DFT results

r2SCAN+rVV10 run on Cl6 Pa1 Sn1 (R3̄) finished: VBM offset between the two spin channels = 1.80 eV, spin splitting between the conduction band edges = 0.39 eV